Computed values

compound	case	functional	remark	result
monoclinic HfO2	pair made of a Ba atom occupying a Hf lattice site and a S atom occupying an O lattice site, charge -1, spin 1/2, on the O site with 3 Hf at a mean 2.08 Å, about C1 symmetry, nucleus: Hf with 7 O at 2.05 to 2.29 Å, 3.39 Å from the atom with the most spin	hybrid DFT (HSE06)	this charge is never the stable one; the isotropic part lacks core polarization	A_iso(¹⁷⁷Hf) -9.28 MHz; dipolar ¹⁷⁷Hf hyperfine coupling constant T (A∥ = a_iso + 2T) -0.34 MHz
α-cristobalite SiO2(101) with 4.9 single silanols per nm²	reaction O-H* + Sn(iPr)(NMe2)3 → O-Sn(iPr)(NMe2)2* + HNMe2 (first ligand exchange), 1.63 nm² cell	RPBE//r2SCAN+rVV10	not checked against measurements; other bonds change too	reaction energy from separated reactants to separated products -0.65 eV; reaction energy from isolated reactants to adsorbed products (before desorption) -0.21 eV; energy cost of releasing the product molecule from the surface into the gas phase -0.43 eV